HSE06 on r2SCAN geometries gives an O atom (bonded to 3 Ga; 3.60 Å from the defect) at interstitial H (charge +1; as a hydroxyl; nearest metals Ga at 2.4 Å, Ga at 2.5 Å, Ga at 2.8 Å, Ga at 3.3 Å and Ga at 3.3 Å) in amorphous Ga2O3 (remark: such values missed their lab check; a learned potential made the glass; includes a lasting rearrangement of the glass) a ¹⁷O NMR quadrupolar coupling parameter C_Q of 5.57 MHz.
LAK on r2SCAN geometries predicts that an O atom (bonded to 1 In and 3 Zn; 2.66 Å from the defect) at an O vacancy holding two H (charge 0; as two H on metals; the missing O was bonded to 2 In and 1 Ga; nearest metals Ga at 1.8 Å, In at 2.3 Å, Zn at 2.8 Å, In at 2.9 Å and Zn at 3.5 Å) in amorphous InGaZnO4 quenched at 270 K/ps (remark: such values missed their lab check; a learned potential made the glass; includes a lasting rearrangement of the glass) has a ¹⁷O NMR quadrupolar coupling parameter C_Q of 2.12 MHz.
HSE06 on r2SCAN geometries gives an O atom (bonded to 3 In; 1.89 Å from the defect) at an O vacancy (charge +2; the missing O was bonded to 4 In; nearest metals In at 2.0 Å, In at 2.1 Å, In at 2.3 Å, In at 2.6 Å and In at 3.4 Å) in amorphous ternary oxide containing indium and zinc in a mole ratio of 2 to 1 (remark: such values missed their lab check; a learned potential made the glass) a ¹⁷O NMR quadrupolar coupling parameter C_Q of 5.74 MHz.
HSE06 on r2SCAN geometries gives an O atom (bonded to 2 In and 2 Ga; 3.72 Å from the defect) at interstitial H (charge -1; as a hydroxyl; nearest metals Ga at 2.5 Å, In at 2.6 Å, In at 2.8 Å, In at 2.9 Å and In at 3.0 Å) in amorphous ternary oxide containing indium and gallium in a mole ratio of 1 to 1 (remark: such values missed their lab check; a learned potential made the glass; metals trap two of the electrons, and in HSE06 such forms are almost never as stable as charge +1; includes a lasting rearrangement of the glass) a ¹⁷O NMR quadrupolar coupling parameter C_Q of 2.37 MHz.
LAK on r2SCAN geometries predicts that an O atom (bonded to 2 In and 2 Ga; to 1 In and 2 Ga without the defect; 3.95 Å from the defect) at interstitial H (charge +1; as a hydroxyl; nearest metals Ga at 2.3 Å, Zn at 2.5 Å, Zn at 2.9 Å, In at 3.0 Å and In at 3.1 Å) in amorphous In-Ga-Zn oxide (In:Ga:Zn = 2:2:1) (remark: such values missed their lab check; a learned potential made the glass) has a ¹⁷O NMR quadrupolar coupling parameter C_Q of -2.18 MHz.
r²SCAN gives an O atom (bonded to 1 In and 2 Ga; 2.38 Å from the defect) at interstitial H (charge -1; as H on metal; nearest metals In at 1.8 Å, Ga at 1.8 Å, Zn at 2.8 Å, Ga at 3.0 Å and In at 3.1 Å) in In-Ga-Zn oxide (amorphous, 2:3:1 metal atomic ratio) (remark: such values missed their lab check; a learned potential made the glass; usually not the lowest form at this charge) a ¹⁷O NMR quadrupolar coupling parameter C_Q of 5.95 MHz and a η (EFG) of 0.64.
r²SCAN predicts that an O atom (bonded to 2 Ga and 1 Zn; 3.17 Å from the defect) at an O vacancy holding one H (charge +1; as H on metal; the missing O was bonded to 2 Ga and 1 Zn; nearest metals Ga at 1.9 Å, Zn at 1.9 Å, Ga at 2.4 Å, Ga at 3.7 Å and Zn at 3.9 Å) in amorphous In-Ga-Zn oxide (In:Ga:Zn = 1:3:2) (remark: such values missed their lab check; a learned potential made the glass) has a ¹⁷O NMR quadrupolar coupling parameter C_Q of 4.75 MHz and a η (EFG) of 0.20.
LAK on r2SCAN geometries predicts that an O atom (bonded to 1 In, 1 Ga and 1 Zn; 3.51 Å from the defect) at an O vacancy (charge 0; the missing O was bonded to 1 In, 2 Ga and 1 Zn; nearest metals In at 1.7 Å, Ga at 2.0 Å, Zn at 2.1 Å, Ga at 2.2 Å and In at 3.7 Å) in In-Ga-Zn oxide (amorphous, 3:1:2 metal atomic ratio) (remark: such values missed their lab check; a learned potential made the glass; it may ionize in a larger cell) has a ¹⁷O NMR quadrupolar coupling parameter C_Q of 4.52 MHz.
LAK on r2SCAN geometries predicts that an O atom (bonded to 2 In and 2 Ga; 3.61 Å from the defect) at interstitial H (charge -1; as a hydroxyl; nearest metals Ga at 2.3 Å, In at 2.6 Å, Ga at 2.7 Å, In at 3.0 Å and Ga at 3.5 Å) in amorphous In-Ga oxide (In:Ga = 2:1) (remark: such values missed their lab check; a learned potential made the glass; it may ionize in a larger cell; metals trap two of the electrons, and in HSE06 such forms are almost never as stable as charge +1; includes a lasting rearrangement of the glass) has a ¹⁷O NMR quadrupolar coupling parameter C_Q of -3.59 MHz.
r²SCAN gives an O atom (bonded to 1 In, 1 Ga and 1 Zn; 1.81 Å from the defect) at interstitial H (charge -1; as a hydroxyl; nearest metals Zn at 2.4 Å, Zn at 2.4 Å, Zn at 2.6 Å, In at 2.9 Å and In at 3.0 Å) in In-Ga-Zn oxide (amorphous, 2:1:2 metal atomic ratio) (remark: such values missed their lab check; a learned potential made the glass; it may ionize in a larger cell; metals trap two of the electrons, and in HSE06 such forms are almost never as stable as charge +1; includes a lasting rearrangement of the glass) a ¹⁷O NMR quadrupolar coupling parameter C_Q of 4.17 MHz and a η (EFG) of 0.17.
LAK on r2SCAN geometries predicts that an O atom (bonded to 3 In at 2.05 to 2.12 Å) in In-Ga-Zn oxide (amorphous, 10:1:1 metal atomic ratio) (defect-free, quenched sample 1) (remark: such values missed their lab check; a learned potential made the glass) has a ¹⁷O NMR quadrupolar coupling parameter C_Q of 3.94 MHz.
r²SCAN gives an O atom (bonded to 2 In and 1 Ga; 3.23 Å from the defect) at interstitial H (charge -1; as H on metal; nearest metals In at 1.9 Å, In at 2.2 Å, In at 2.5 Å, In at 2.6 Å and Zn at 3.2 Å) in In-Ga-Zn oxide (amorphous, 4:1:1 metal atomic ratio) (remark: such values missed their lab check; a learned potential made the glass; usually not the lowest form at this charge; includes a lasting rearrangement of the glass) a ¹⁷O NMR quadrupolar coupling parameter C_Q of 5.09 MHz and a η (EFG) of 0.45.